1. CaLaBi (I4/mmm): r²SCAN+rVV10 total DOS at the Fermi energy calculated with SOC 0.65 per eV per atom
2. BiSnSe3 (P21/m): r²SCAN+rVV10 total DOS at the Fermi energy calculated with SOC 0.32 per eV per atom
3. Hf2NiAsP (P63/mmc): r2SCAN total DOS at the Fermi energy calculated with SOC 0.16 per eV per atom
4. CaBi2UO8 (Cmmm): r2SCAN total DOS at the Fermi energy calculated with SOC 0.15 per eV per atom
5. LaIr6Ge6 (P6/mmm): r2SCAN total DOS at the Fermi energy calculated with SOC 0.30 per eV per atom
6. Pd8PtTe2 (C2/m): r2SCAN total DOS at the Fermi energy calculated with SOC 0.58 per eV per atom
7. Ir3Zn2Ga (Cmmm): r2SCAN total DOS at the Fermi energy calculated with SOC 0.35 per eV per atom
8. Zr3Ru2Pt (P4/mmm): r2SCAN total DOS at the Fermi energy calculated with SOC 0.65 per eV per atom, cohesive energy with SOC 6.46 eV/atom
9. Ni2Sn3 (P63/mmc): r2SCAN total DOS at the Fermi energy calculated with SOC 0.32 per eV per atom
10. TlCuMnTeSe2 (P21/m): r2SCAN total DOS at the Fermi energy calculated with SOC 0.36 per eV per atom
11. MnPd3Au2 (Cmmm): r2SCAN total DOS at the Fermi energy calculated with SOC 0.33 per eV per atom
12. ScIr3Ge7 (R-3c): r2SCAN total DOS at the Fermi energy calculated with SOC 0.08 per eV per atom
13. TaAlB4 (Immm): r2SCAN total DOS at the Fermi energy calculated with SOC 0.15 per eV per atom, cohesive energy with SOC 6.35 eV/atom
14. NbPd9Sn2 (P4/mmm): r2SCAN total DOS at the Fermi energy calculated with SOC 0.33 per eV per atom
15. ZrNiIrZn (I-4m2): r2SCAN total DOS at the Fermi energy calculated with SOC 0.32 per eV per atom, cohesive energy with SOC 5.07 eV/atom
16. Ag2ZnSn (P4/mmm): r2SCAN total DOS at the Fermi energy calculated with SOC 0.32 per eV per atom
17. SrPt3Ge2 (C2/m): r2SCAN total DOS at the Fermi energy calculated with SOC 0.43 per eV per atom
18. Ti2RhIr (Fm-3m): r2SCAN total DOS at the Fermi energy calculated with SOC 0.87 per eV per atom, cohesive energy with SOC 6.08 eV/atom
19. ordered SrCu2Sb1.5As0.5 (P-4m2): r2SCAN total DOS at the Fermi energy calculated with SOC 0.31 per eV per atom
20. RhIr2Cu (P4mm): r2SCAN total DOS at the Fermi energy calculated with SOC 0.70 per eV per atom, cohesive energy with SOC 5.46 eV/atom
21. La5AsTe4 (I4/mmm): r²SCAN+rVV10 total DOS at the Fermi energy calculated with SOC 0.57 per eV per atom
22. Ni2PtZn4 (I4/mmm): r2SCAN total DOS at the Fermi energy calculated with SOC 0.29 per eV per atom, cohesive energy with SOC 3.17 eV/atom
23. Gd3YC2Te2 (P3m1): r2SCAN total DOS at the Fermi energy calculated with SOC 0.11 per eV per atom
24. Ca4Cu5Sn3 (Cm): r2SCAN total DOS at the Fermi energy calculated with SOC 0.29 per eV per atom